Within rev-vdW-DF2, the reaction Ni(CH3CH(CH3)NCHCHNC(CH3)CH3)* → Ni* + CH3CH(CH3)NCHCHNC(CH3)CH3* on Ni(111) (remark: DFT didn't follow the whole path) is found to have a nickel-nitrogen distance in the activated complex (bond being broken) of 2.78 Å, a modulus of the imaginary harmonic frequency of the transition structure on a rigid slab of 60 1/cm, a transition-state net Bader charge of the adsorbate of -0.56 e and a zero-point energy correction to the forward activation energy of -0.03 eV.